Computed values

r2SCAN ΔSCF on r2SCAN+rVV10 geometries run on O(2×1)/Mo(110) with threefold-hollow adsorption at θ_O = 0.5, N atom (in C8H24N4Ta; bonded to 2 C and Ta, and to Mo of the surface) of reacted Ta(NMe2)5 (split into C8H24N4Ta (on Mo and O) and C2H6N (on Mo)), surface concentration Γ = 0.89 nm⁻² (remark: not checked against measurements; other products may be lower) finished: core-level N 1s binding-energy shift (relative to N bonded to 2 C and Ta in gaseous Ta(NMe2)5, a mean over 5 such atoms, after adding the adsorbate-free surface's work function) = 0.87 eV, initial-state part of the N 1s shift (relative to N bonded to 2 C and Ta in gaseous Ta(NMe2)5, a mean over 5 such atoms, after adding the adsorbate-free surface's work function) = 3.02 eV, final-state (screening) part of the N 1s shift (relative to N bonded to 2 C and Ta in gaseous Ta(NMe2)5, a mean over 5 such atoms, after adding the adsorbate-free surface's work function) = -2.15 eV
HSE06 ΔSCF on r2SCAN geometries run on wurtzite GaN (P63mc, hexagonal), defect pair of substitutional Ca on the Ga site and substitutional Si on the Ga site (Ca_Ga–Si_Ga), charge 0, atom: N with 1 Si at 1.72 Å, 2 Ga at 1.95 to 1.96 Å and 1 Ca at 2.26 Å, 1.7 Å from the defect (remark: such values missed their lab check) finished: N 1s XPS chemical shift relative to the defect-free host = -0.31 eV
HSE06 ΔSCF on r2SCAN+rVV10 geometries run on SiO2(101) (α-cristobalite, single SiOH: 4.9 nm⁻²), N atom (in F4H3N2W; bonded to H, N and W; donating an H bond to O) of the adsorbed product of the step O-WF5* + N2H4 → O-WF4(NHNH2)* + HF (earlier: WF6 binds at O-H and loses F as HF), surface concentration Γ = 0.61 nm⁻² (remark: not checked against measurements; the product may have lower forms) finished: N 1s core-level shift with respect to N bound to 2 H and another N in gaseous N2H4 = -0.23 eV
PBEsol ΔSCF on r2SCAN geometries run on wurtzite AlN (P63mc, hexagonal), defect pair of substitutional Ge on the Al site and substitutional Sc on the Al site (Ge_Al–Sc_Al), charge -1, atom: N with 3 Al at 1.89 to 1.90 Å and 1 Ge at 1.99 Å, 2.0 Å from the defect (remark: such values missed their lab check) finished: N 1s XPS chemical shift relative to the defect-free host = -0.30 eV
r2SCAN ΔSCF on HSE06 geometries run on Si3N4 on the polar faces of GaN, N atom (bonded to 4 Si at 1.77 to 1.96 Å; 3.4 Å from the defect's centre; 3.6 Å into the amorphous Si3N4 from the interface at the Ga face (0001) of GaN) at an N vacancy (charge +3; 5.3 Å into the amorphous Si3N4 from the interface at the N face (000-1) of GaN) in a stack (remark: atoms' shifts narrowly missed their lab check; one small model of the interface; includes a wider rearrangement of the stack) finished: ΔEB(N 1s) relative to the same atom in the defect-free system = 2.37 eV
r2SCAN ΔSCF run on BN (F-43m, cubic), defect pair of substitutional Mg on the B site and substitutional Si on the B site (Mg_B–Si_B), charge 0, atom: N with 2 B at 1.51 Å, 1 Si at 1.64 Å and 1 Mg at 1.85 Å, 1.6 Å from the defect (remark: such values missed their lab check) finished: N 1s XPS chemical shift relative to the defect-free host = -0.82 eV, initial-state component of the nitrogen 1s XPS chemical shift, referenced to the defect-free host = -1.06 eV, final-state relaxation contribution to the N 1s BE shift from the perfect-lattice value = 0.24 eV
PBEsol ΔSCF on r2SCAN+rVV10 geometries run on hydroxylated monoclinic ZrO2(-111) surface (4.5 bridging OH/nm²), N atom (in C16H41HfN4; bonded to 2 C and Hf; N-C 1.46 to 1.47 Å, N-Hf 2.03 Å) of reacted Hf(NEt2)4 (turned into C16H41HfN4 (with H from the slab, on O)), surface concentration Γ = 0.56 nm⁻² (remark: not checked against measurements; other products may be lower) finished: core-level shift of N 1s, referenced to N bonded to 2 C and Hf in isolated gas-phase Hf(NEt2)4 = -0.30 eV